According to LDA (VWN), ZnCu2I2Cl2 (Cmm2) (remark: doubtful: it includes the strain energy of another functional's geometry) has an energy of mixing from Cu2ZnI4 and Cu2ZnCl4 in the P-42m structure of 17.89 meV/atom.